Calculated properties

monoclinic PtCo [C2/m]
functional: DFT (PBE)
mass density: 15.62 g/cm3
⟨d$_{NN}$⟩: 2.593 Å
lattice parameter along the a axis: 9.597 Å
unit-cell parameter b: 2.697 Å
c-axis lattice parameter: 4.589 Å
interaxial angle β in the conventional cell: 114.6 deg
measured: PtCo (P4/mmm): density 15.7 g/cm³ (permanent-magnet alloy, 76.7 wt% Pt)

Li2BiSbTe4 [Pmma]
functional: DFT (r2SCAN)
mass density: 6.030 g/cm3
⟨d$_{NN}$⟩: 2.986 Å
lattice parameter along the a axis: 6.213 Å
unit-cell parameter b: 6.051 Å
c-axis lattice parameter: 12.53 Å
⟨d$_{NN}$⟩ (Te site, 6-fold coordination): 3.090 Å

BiFeO3 [P4mm]
functional: DFT (PBEsol)
remark: not the ground state
mass density: 7.935 g/cm3
⟨d$_{NN}$⟩: 1.980 Å
lattice parameter along the a axis: 3.698 Å
c-axis lattice parameter: 4.787 Å
⟨d$_{NN}$⟩ (Fe site, 6-fold coordination): 2.120 Å
measured: BiFeO3 (rhombohedral R3c): density 8.33 g/cm³ (powder, X-ray density, XRD Rietveld)

GeAlAsSe [P4/mmm]
functional: DFT (PBE)
mass density: 5.170 g/cm3
⟨d$_{NN}$⟩: 2.713 Å
lattice parameter along the a axis: 3.873 Å
c-axis lattice parameter: 5.427 Å
⟨d$_{NN}$⟩ (Ge site, 6-fold coordination): 2.730 Å